First-principles data

formula & system & functional & remark & result \\
\hline
wurtzite-type GaN with zinc substituted on 8.33% and hafnium on 8.33% of the cation sites & single-domain, fully relaxed Ga$_{40}$Zn$_{4}$Hf$_{4}$N$_{48}$ supercell, one special quasi-random structure & DFT-PBEsol & not checked against measurements & piezoelectric tensor element e33 1.15 C/m2; piezoelectric tensor element e31 -0.50 C/m2; piezoelectric tensor element e15 -0.28 C/m2; e$_{31}$,f -0.87 C/m2 \\
C54 Si$_{2}$Ti & missing silicon atom & RPBE & not checked against measurements & defect relaxation volume -0.7 Å^3; strain derivative of the formation energy under tensile biaxial strain in the (001) plane 16 meV/%; ∂E$_{form}$/∂ε for [100] uniaxial loading with free lateral relaxation, tensile strain positive -4 meV/% \\
an O vacancy with added H near the interface of amorphous Al2O3 on amorphous InGaZn4O7 & 0.4 Å into the amorphous Al2O3 from interface 2 & TASK & one site in one model; shallow levels aren't counted; the passivant doesn't stay bonded at the defect; a nearby site is lower; a lower state of another sort isn't counted; includes a wider rearrangement of the stack & energetically favored charge state with the Fermi level at the top of the valence band of amorphous InGaZn$_{4}$O$_{7}$ 3 e; q(E$_{F}$ = E$_{CBM}$), a-InGaZn$_{4}$O$_{7}$ 1 e \\
the reaction Rh(acac)(CO)2* + O* → Rh(CH3C(O)CHC(CH2)O)(CO)2* + OH* on Rh(111) & acac: acetylacetonate & harmonic transition-state theory on r²SCAN+rVV10//rev-vdW-DF2 & the same calculation in rev-vdW-DF2 missed its lab check on barriers; the barrier may be too low, as DFT didn't follow the whole path; the slab's lower magnetic state isn't used & log10 of the forward rate coefficient in s⁻¹ per surface site at 200 °C, for unit coverages of the reactants 3.5; log10 of the forward rate coefficient in s⁻¹ per surface site at 300 °C, for unit coverages of the reactants 5.1; log10 of the forward rate coefficient in s⁻¹ per surface site at 400 °C, for unit coverages of the reactants 6.2; log10 of the backward rate constant in site⁻¹ s⁻¹ at 300 °C and unit coverages 2.6 \\
W-substituted orthorhombic Pca2_1 Hf$_{0.5}$Zr$_{0.5}$O$_{2}$ (W on 12.5% of cation sites) compensated by vacancies on 6.25% of cation sites & stress-free, single Zr$_{14}$Hf$_{12}$W$_{4}$O$_{64}$ special quasirandom structure, collective polarization reversal through the Pbcm intermediate with oxygen crossing the cation planes & DFT (LDA) & the same calculation in r2SCAN+rVV10 missed its lab check; the polar phase is strongly distorted; real films switch at far lower fields & intrinsic coercive field for forward switching, from the steepest slope of the energy path 20.1 MV/cm; intrinsic coercive field from max. dE/dP along the path, backward switching 30.7 MV/cm \\
Si dangling bond with three Si back-bonds near the SiO$_{2}$/Si$_{0.75}$Ge$_{0.25}$(001) interface, the Si$_{0.75}$Ge$_{0.25}$ strained to Si & 0.8 Å into the Si0.75Ge0.25 from interface 2, total charge +1, reaction: Si-H + H in a bond of the channel → bare Si + H2 & DFT-r2SCAN & one path at one site in one model; the same calculation in HSE06 missed its lab check & back-reaction barrier, E$_{b}$,rev 0.34 eV \\
O$_{2}$/RuAl(110), clean surface & coverage 1.00 per nm², reacted: split into 2 × O (on Al and Ru), 1 O-O bond opened & RPBE & the same calculation in r2SCAN+rVV10 missed its lab check; other products may be lower & adsorption energy with surface reaction, referenced to the gas-phase molecule (exothermic negative) -5.33 eV \\
Ir(111) with adsorbed SiSiSi & - & rev-vdW-DF2 & this method missed its lab check; an adsorbate's atoms are at most weakly bonded to each other; some starts fell apart, so it may be short-lived & reaction energy of formation from gaseous SiH$_{4}$ and gaseous H$_{2}$ -4.52 eV \\
β-Si3N4(0001) with 6.0 OH and 6.0 NH per nm² & reaction O-H* + RuCpEt(CO)2 → O-RuEt(CO)2* + CpH (RuCpEt(CO)2 = dicarbonyl(cyclopentadienyl)(ethyl)ruthenium), 1.50 nm² cell, gas at 10 Pa & transition-state theory on optB88-vdW//r²SCAN+rVV10 & r2SCAN+rVV10 missed its lab check on sticking probabilities; the slab has a lower form; with estimated vibrations & common logarithm of the forward reaction rate coefficient (per second, from the adsorbed state) at 250 °C -1.5 \\
amorphous multicomponent oxide with In, Ga and Zn cations in a mole ratio of 5:1:6 & O atom (bonded to 4 In; 3.18 Å from the defect) at an O vacancy (charge +2; the missing O was bonded to 2 In and 2 Zn; nearest metals In at 2.5 Å, Zn at 2.6 Å, Zn at 2.6 Å, Zn at 2.6 Å and In at 2.7 Å) & LAK on r²SCAN geometries & such values missed their lab check; a learned potential made the glass & ¹⁷O quadrupole coupling constant (C_Q) 3.49 MHz \\
gas-phase dissociative ionization e⁻ + SnMeI3 → SnMeI2 + I⁺ + 2 e⁻ & - & PBE0-D3(BJ)//ωB97X-D3(BJ) & not checked against measurements & reaction threshold energy from thermochemistry at 0 K 12.90 eV \\
hydrogen-passivated Si(110) surface with one H per outermost Si atom & O atom (in C5H9O2; bonded to C, and to Si of the surface; accepting an H bond from O) of reacted acetylacetone (enol) (turned into C5H9O2 (with H from the slab, on Si)), adsorbed at an areal density of 0.80/nm² & HSE06 ΔSCF on r²SCAN+rVV10 geometries & not checked against measurements; other products may be lower & O 1s core-level shift vs. C-bonded O in gaseous Hacac -1.03 eV \\
a-InGaZnO$_{4}$ (6.9 OH/nm²) & reaction O-H* + HfCl4 → O-HfCl3* + HCl at a full inhibitor layer of butanethiol (bound by BuSH + OH* → C4H9S* + H2O; 5.2 per nm²), 1.16 nm² supercell, gas pressure 10 Pa & transition-state theory on rev-vdW-DF2//r²SCAN+rVV10 & not checked against measurements; a higher saddle may lie on the way; from a constrained structure, not a true saddle; one patch of a glass that a learned potential made; the slab has a lower form; the true top may be higher; with estimated vibrations & common logarithm of the forward reaction rate coefficient (per second, from the adsorbed state) at 250 °C 3.2 \\
amorphous In-Ga-Zn oxide (In:Ga:Zn = 2:3:1) & Zn atom (bonded to 5 O at 1.97 to 2.22 Å), defect-free, quenched sample 1 & HSE06 on r²SCAN geometries & such values missed their lab check; a learned potential made the glass & nuclear quadrupole coupling constant C_Q of ⁶⁷Zn -17.8 MHz \\
a free-standing (010) film of 6 cation layers cut from non-polar orthorhombic (Pbcn) Hf0.5Zr0.5O2 & indexed on a 4.9 × 5.7 × 5.2 Å cell, Hf and Zr in alternate planes, bare & r²SCAN+rVV10 & not checked against measurements & average bond length of 2-fold coordinated O at the surface with the lower vacuum level 2.02 angstrom; mean Bader charge on O atoms coordinated by 2 cations on the lower-vacuum-level face -1.27 e; average bond length of 3-fold coordinated O at the surface with the lower vacuum level 2.08 angstrom; mean Bader charge on O atoms coordinated by 3 cations on the lower-vacuum-level face -1.32 e \\
wurtzite-type AlN with calcium substituted on 16.7% and zirconium on 16.7% of the cation sites & (0001) film, -2% biaxial strain, one Al$_{32}$Ca$_{8}$Zr$_{8}$N$_{48}$ SQS & DFT-r2SCAN & the same calculation in r2SCAN+rVV10 missed its lab check & ordinary component of the high-frequency dielectric tensor, E ⊥ c 5.08; optical dielectric constant along the c-axis 5.23 \\
gaseous Co(SiCl3)(CO)3⁺ & doublet, cation of: tricarbonyl(trichlorosilyl)cobalt & ωB97X-D3(BJ) & - & largest C–Co–Si bond angle 161 degrees \\
free pair of neutral chromium and yttrium atoms & vs. E$_{cm}$, classical scattering on the repulsive part of V(r), lowest state found & scalar-relativistic r²SCAN & not checked against measurements & MTCS at 100 eV 3.76 Å²; MTCS at 300 eV 2.39 Å²; MTCS at 1000 eV 1.32 Å²; MTCS at 3000 eV 0.662 Å² \\
amorphous In-Zn oxide (In:Zn = 1:5) & In atom (with a share of the trapped electrons; neighbours O at 2.19, 2.22, 2.26 and 2.26 Å; nearest metal Zn at 2.78 Å; 1.53 Å from the defect) at an O vacancy (charge 0; the missing O was bonded to 3 In and 2 Zn; nearest metals In at 1.5 Å, Zn at 2.2 Å, Zn at 2.3 Å, In at 2.6 Å and In at 2.6 Å) & LAK on r²SCAN geometries & such values missed their lab check, which had only other elements; a learned potential made the glass; the sign means little, as η is near 1 & ¹¹⁵In quadrupolar coupling constant C_Q -97 MHz; quadrupole asymmetry parameter η 0.76 \\
AlH$_{2}$(N(CH$_{3}$)$_{3}$)* → AlH$_{2}$* + N(CH$_{3}$)$_{3}$* on the W(110) surface & - & harmonic transition-state theory on r²SCAN+rVV10//rev-vdW-DF2 & the same calculation in rev-vdW-DF2 missed its lab check on barriers & decadic logarithm of the forward rate coefficient in s⁻¹ at 200 °C 0.2; decadic logarithm of the forward rate coefficient in s⁻¹ at 300 °C 2.5; decadic logarithm of the forward rate coefficient in s⁻¹ at 400 °C 4.2; log10 of the backward rate constant in site⁻¹ s⁻¹ at 300 °C and unit coverages 6.6 \\
wurtzite-type AlN with zinc substituted on 25% and hafnium on 25% of the cation sites & stress-free, one Al$_{24}$Zn$_{12}$Hf$_{12}$N$_{48}$ SQS, homogeneous ferroelectric reversal along the path through the layered-hexagonal nonpolar reference & DFT-r2SCAN & the same calculation in r2SCAN+rVV10 missed its lab check; real films switch at far lower fields & intrinsic coercive field for forward switching, from the steepest slope of the energy path 14.7 MV/cm; intrinsic coercive field from max. dE/dP along the path, backward switching 16.1 MV/cm \\
an isolated pair of neutral Fe and Sn atoms & lowest electronic state found, relative to the separate atoms & scalar-relativistic PBE0 & not checked against measurements & pair interaction energy at an interatomic distance of 2.2 Å -1.228 eV \\
first transition state in the aqueous cleavage of the Si-O bond of Si(OSiH3)3-OH (a cluster model of SiO2) by HF with HCl & 3 further explicit waters, etchant at 1 mol/L, its parts already together, associative path; at this point: Si-F forms and H transfer & B3LYP-D4/C-PCM & - & length of the Si–O bond to the leaving group 1.671 angstrom; imaginary frequency magnitude 171 cm-1; length of the partially formed Si-F bond 2.087 angstrom; angle of the bond being formed to the leaving-group bond 81 degrees \\
bare Co(0001) & S atom (in C4H9S; bonded to C, and to 3 Co of the surface) of reacted BuSH (split into C4H9S (on Co) and H (on Co)), coverage 1.19 per nm² & RPBE ΔSCF on r²SCAN+rVV10 geometries & not checked against measurements; other products may be lower & core-level S 2p3/2 binding-energy shift (relative to S bonded to H and C in gaseous BuSH, after adding the adsorbate-free surface's work function) -2.10 eV \\